Simulation summary

DFT-PBEsol predicts that In4GaAsSb4 in Imm2, #44 has a calculated HOMO-LUMO energy gap ΔEHL of 0.000 eV. N12 gives a neutral Sr vacancy in Sr3RuO6 in R-3 (40-atom cell) an electronic density of states near the Fermi level (within about 0.4 eV) of 0.449 states/eV per atom, a spin polarization P close to the Fermi level of 65.25 %, a total spin moment per cell of 5.999 μ_B and a maximum spin magnetic moment on a single atom of 1.043 μ_B. hybrid DFT (HSE06) gives CaNbVO6 in Cm, #8 a formation enthalpy of -2.85 eV atom⁻¹. DFT (r2SCAN) gives a neutral Rh-on-Ti antisite in MgTi2Rh3 in P4/mmm (24-atom cell) a mean outward relaxation of the nearest neighbours around the defect of 0.090 angstrom and a maximum host-atom displacement Δr_max of 0.342 angstrom. hybrid DFT (HSE06) gives tellurium-site selenium in Sc6RuTe2 in P31m, #157 (substitution level 1/6) an electronic density of states near the Fermi level (within about 0.4 eV) of 0.633 states/eV per atom. vdW-DF3-opt2 gives Ca substituting for Pt in PtTe in R-3m (12.5% Ca) an electronic density of states near the Fermi level (within about 0.4 eV) of 0.523 states/eV per atom. r2SCAN+SOC gives a neutral germanium vacancy defect (4-fold site) in Sr2Au4Ge3As in P-4m2, #115 (relative to the pure elements, supercell of 30 atoms) an E_f of -0.01 eV. HSE06+D3 predicts that InGaSe2 in Imm2, #44 has a unit-cell parameter a of 3.883 angstrom, a lattice parameter b of 33.62 angstrom, a unit-cell parameter c of 6.762 angstrom, a mass density of 5.154 g/cm3, a ⟨dNN⟩ of 2.504 angstrom and a mean interlayer distance of 8.406 angstrom. DFT (r2SCAN) gives the (110) surface of FrTlCl3 in Fm-3m (15.6 Å film) a specific surface energy of 0.14 J/m^2. MACE-MPA-0 (machine-learned potential) predicts that a neutral Zn vacancy (site 1 of 2) in Mg3Cd2Zn2O7 in Cm (42-atom cell, from the pure elements) has an E_f of 4.60 eV. hybrid DFT (HSE06) gives RbIrTe2 in R-3m, #166 (remark: doubtful: it includes the strain energy of another functional's geometry) a formation enthalpy of -0.69 eV atom⁻¹. BEEF-vdW gives Sc15TaAg8Zn8 in I4mm, #107 an electronic density of states near the Fermi level (within about 0.4 eV) of 0.953 states/eV per atom.